Calculated properties

Compound  Symmetry  Case  Theory  Remark  Result
amorphous indium gallium zinc oxide with an atomic ratio of In:Ga:Zn = 5:1:3  -  O atom (bonded to 2 In and 2 Zn; 3.02 Å from the defect) at an O vacancy holding one H (charge -1; as H on metal; the missing O was bonded to 3 In and 1 Zn; nearest metals In at 1.9 Å, Zn at 2.3 Å, In at 2.3 Å, In at 2.5 Å and In at 3.7 Å)  HSE06 on r²SCAN geometries  such values missed their lab check; a learned potential made the glass; it may ionize in a larger cell; metals trap two of the electrons, and in HSE06 such forms are almost never as stable as charge +1  ¹⁷O NMR quadrupolar coupling parameter C_Q 2.05 MHz
fluorinated monoclinic HfO2(-111) surface at a F coverage of 18.3 nm⁻²  -  ligand transfer F* + Al(CH3)3 → CH3* + AlF(CH3)2, which hands CH3 to a top Hf atom (originally bonded to 5 F and 3 O), periodic surface cell, 1.31 nm² in area  r²SCAN+rVV10  the starting site has a lower form; the surface is metastable, as it has a lower form  r(C-Hf) at the TS, bond formed 2.27 Å; r(Al-F) at the TS, bond formed 1.76 Å; Al-C separation at the saddle point (bond broken in the reaction) 2.78 Å; F-Hf separation at the saddle point (bond broken in the reaction) 2.12 Å; lower bound on ν‡, the imaginary frequency at the saddle point 68 cm-1
Br-doped ZnO (P63mc, 2.78% of O sites substituted, 1.2×10²¹ cm⁻³)  -  neutral dopants in a periodic supercell, undoped r2SCAN lattice parameters, without SOC  r2SCAN  not checked against measurements  electron–dopant coupling strength (RMS matrix element × cell volume, Δk = 0.60 Å⁻¹, 1.05 eV from the CB edge) 53 eV Å³
clean tungsten (110) surface  -  reaction HfI4 → HfI3* + I* at a full inhibitor layer of butylphosphonic acid (bound by BuPO3H2 → PC4H10O3* + ½ H2; 5.4 per nm²), less one molecule per cell,, 1.48 nm² of surface per supercell  r²SCAN+rVV10  not checked against measurements; the inhibitors move aside, over an unknown barrier; the reference layer relaxed to a lower form; the top may be a constrained point on the way into the layer  apparent activation energy relative to the separated reactants 0.83 eV; change in transition-state energy on inhibition, inhibited minus uninhibited, most favourable site on each surface 6.03 eV
tetragonal (P42/nmc) HfO2 with Ti on 12.5% of the cation sites  -  clamped to the polar phase's (001) plane at +2% biaxial strain, in its own lowest orientation, one quasi-random Hf28Ti4O64 cell  r²SCAN+rVV10  the tetragonal cell is distorted, and is tetragonal only on average  mean Born effective charge on Ti atoms 5.15 e; mean Born effective charge on Hf atoms 5.24 e; mean Born effective charge on O atoms -2.62 e
isolated neutral Zn–Lu atom pair  -  vs. Ecm, classical scattering on the repulsive part of V(r), lowest state found  scalar-relativistic r²SCAN  not checked against measurements  momentum-transfer cross section at 100 eV 4.30 Å²; momentum-transfer cross section at 300 eV 2.74 Å²; momentum-transfer cross section at 1000 eV 1.58 Å²; momentum-transfer cross section at 3000 eV 0.890 Å²
scission of surface-bound CHNH into surface-bound CH and NH on the Al/Sc termination of Al3Sc(111)  -  -  r²SCAN+rVV10//rev-vdW-DF2  not checked against measurements  reaction energy for separately adsorbed reactants and products -0.95 eV
an isolated pair of neutral W and Tl atoms  -  lowest electronic state found, relative to the separate atoms  scalar-relativistic CCSD(T)  not checked against measurements; lacks spin-orbit coupling, which matters here  interaction energy ΔE_int at 1.2 Å 140.8 eV; interaction energy ΔE_int at 1.3 Å 93.57 eV; interaction energy ΔE_int at 1.6 Å 27.68 eV; interaction energy ΔE_int at 1.8 Å 11.88 eV; interaction energy ΔE_int at 2.2 Å 0.800 eV; interaction energy ΔE_int at 2.4 Å -0.992 eV
SiH2Cl2 on Si-precovered (8.8 nm⁻²), Si-terminated C54-TiSi2(111)  -  slab area 1.36 × 10⁻¹⁴ cm² per cell  optB88-vdW//rev-vdW-DF2  the same calculation in rev-vdW-DF2 missed its lab check on clean surfaces  E_ads (negative if bound) -0.45 eV
an O vacancy with added 2 H near the interface of amorphous Al2O3 on amorphous InGaZnO4  -  2.5 Å into the amorphous InGaZnO4 from interface 2  HSE06  one site in one model; shallow levels aren't counted; the passivant doesn't stay bonded at the defect; includes a wider rearrangement of the stack  stable charge state at the a-InGaZnO4 VBM 4 e; stable charge state with the Fermi level at the conduction band minimum of a-InGaZnO4 2 e
NEt3 adsorbed on dried amorphous SiO2, with strained, exposed Si and 1.4 free OH per nm²  -  not dissociated, surface concentration 0.69E14 cm-2  r²SCAN+rVV10  this method missed its lab check; one small patch, and a learned potential made the glass; the surface is metastable, as it has a lower form  adsorption energy E_ads (negative = exothermic) -1.83 eV
the gas-phase reaction CuCp(SMe2) → CuCp + Me2S  -  -  ωB97M-V//PBE0-D3(BJ)  this method missed its lab check  bond-breaking enthalpy at 298 K 150.7 kJ mol⁻¹; ΔG_rxn at 298 K and 1 bar 109 kJ mol⁻¹; ΔG_rxn at 500 K and 1 bar 78 kJ mol⁻¹; ΔG_rxn at 700 K and 1 bar 47 kJ mol⁻¹
clean ruthenium (0001) surface  -  reaction AlMe3 → C3H8Al* + H* (by C-H scission; AlMe3 = trimethylaluminium) at a full inhibitor layer of butanethiol (bound by BuSH → C4H9S* + ½ H2; 5.7 per nm²), 1.57 nm² of surface per supercell  rev-vdW-DF2//r²SCAN+rVV10  not checked against measurements; a higher saddle may lie on the way; other bonds change too; the inhibitors move aside, over an unknown barrier; the top may be a constrained point on the way into the layer  apparent activation energy relative to the separated reactants 2.42 eV; change in transition-state energy on inhibition, inhibited minus uninhibited, most favourable site on each surface 3.71 eV
dissociation of gaseous PdI into Pd and I atoms  -  -  r²SCAN-D4//ωB97X-D3(BJ)  not checked against measurements; includes a large, rough spin-orbit shift  dissociation energy at 0 K 2.42 eV
ordered Hf0.5Zr0.5O2  Cmmm, #65  point defect Ti_Zr  r²SCAN with HSE06 band edges  this method missed its lab check  highest stable charge state 2 e
BaAg5  P6/mmm, #191  -  RPBE + Boltzmann transport  the same calculation in r2SCAN missed its lab check  ρph along the a axis at 295 K 35.0 micro-ohm cm; ρph along the c axis at 295 K 11.4 micro-ohm cm; directionally averaged electron-phonon resistivity at 295 K 20.7 micro-ohm cm
scission of surface-bound Al(CH2CHCH2)Cl into surface-bound AlCl and CH2CHCH2 on the Al/Co termination of CoAl(110)  -  -  harmonic transition-state theory on rev-vdW-DF2  this method missed its lab check on barriers  log10 k_fwd (s⁻¹) at 200 °C 11.7; log10 k_fwd (s⁻¹) at 300 °C 11.9; log10 k_fwd (s⁻¹) at 400 °C 12.0; log10(k_rev/s⁻¹) at 300 °C, per site at unit coverages 9.1
wz-GaN:Mg,Zr with 16.7% Mg and 16.7% Zr as percentages of all cation sites  -  film orientation (0001), 0% biaxial strain, single quasi-random Ga32Mg8Zr8N48 supercell, mono-domain  r2SCAN  not checked against measurements  piezoelectric constant e33 1.71 C/m2; piezoelectric constant e31 -0.49 C/m2; piezoelectric constant e15 -0.26 C/m2; effective thin-film piezoelectric coefficient e31,f -1.24 C/m2
InGaZnO4 (amorphous)  -  O atom (neighbours Ga at 1.85 Å (which has 4 O), Zn at 2.05 Å (5 O), Zn at 2.12 Å (5 O), In at 2.19 Å (5 O); 3.77 Å from the defect) at interstitial H (charge -1; as H on metal; nearest metals Zn at 1.6 Å, In at 1.9 Å, Zn at 2.6 Å, Ga at 3.0 Å and In at 3.3 Å)  r2SCAN  not checked against measurements; a learned potential made the glass; usually not the lowest form at this charge; without the cell's charged background, about 0.2 eV higher per unit of positive charge; with the core hole its sign may differ  O 1s binding energy shift in the initial-state approximation, relative to the O mean in the pristine film 0.07 eV; ΔEB(O 1s, initial state) with respect to the same site in the defect-free cell -0.53 eV
the reaction Rh(cyclo[CH2CHCHCHCHCH])(EtCp)* → Rh(EtCp)* + cyclo[CH2CHCHCHCHCH]* on Rh(111)  -  -  harmonic transition-state theory on r²SCAN+rVV10//rev-vdW-DF2  the same calculation in rev-vdW-DF2 missed its lab check on barriers; an earlier saddle may be higher; the slab's lower magnetic state isn't used  log10 k_fwd (s⁻¹) at 200 °C 5.5; log10 k_fwd (s⁻¹) at 300 °C 6.8; log10 k_fwd (s⁻¹) at 400 °C 7.7; log10(k_rev/s⁻¹) at 300 °C, per site at unit coverages 2.9
bare Ag(111) substrate  -  ordered monolayer of the thiol C10H5F17S (R-SH → RS* + ½ H2, R = 1H,1H,2H,2H-perfluorodecyl), coverage 2.78 molecules nm⁻², 1 per surface cell  rev-vdW-DF2  this kind of calculation missed its lab check; without the metal adatoms that real thiolates bind  height of the monolayer's topmost atom above that of the uncoated surface, excluding hydrogen atoms 11.3 Å
the bcc Mo(110) / one sheet of h-BN / bcc Mo(110) junction  -  listed from the bottom up, matched at 7:9:7 surface cells, strained by up to 1.3%, each crystal's close-packed rows turned from the last one's by 6° then 6°, taking the sheet's zigzag rows  r²SCAN+rVV10  an idealized interface; a layer is distorted or partly rebuilt  net charge per unit area of the bottom Mo from Bader analysis 2.1 e/nm²; net Bader charge per area of the h-BN -4.5 e/nm²; top Mo net Bader charge per unit interface area 2.3 e/nm²
SrPd2Sb2  P4/nmm, #129  at the r2SCAN equilibrium geometry  r²SCAN+SOC + Boltzmann transport with a constant relaxation time  the same calculation in r2SCAN missed its lab check on Hall coefficients for a constant mean free path; so anisotropic that a polycrystal's value can lie far from the mean  low-field Hall coefficient R0 for H ∥ a at T = 295 K 4.38 ×10⁻¹⁰ m³/C; 295 K low-field ordinary Hall coefficient (B along c, electrons negative, holes positive) -1.57 ×10⁻¹⁰ m³/C; ordinary RH at 295 K (low-field limit, directional average, negative if electron-like) 2.40 ×10⁻¹⁰ m³/C
CrB-type ZrAl  Cmcm, #63  r2SCAN cell and atomic positions, with b > c > a  LAK + Boltzmann transport with a constant relaxation time  the same calculation in r2SCAN missed its lab check on Hall coefficients for a constant mean free path; so anisotropic that a polycrystal's value can lie far from the mean  low-field Hall coefficient R0 for H ∥ a at T = 295 K 11.5 ×10⁻¹⁰ m³/C; ordinary RH (B ∥ b, B → 0, 295 K) 0.519 ×10⁻¹⁰ m³/C; 295 K low-field ordinary Hall coefficient (B along c, electrons negative, holes positive) 0.674 ×10⁻¹⁰ m³/C; ordinary RH at 295 K (low-field limit, directional average, negative if electron-like) 4.23 ×10⁻¹⁰ m³/C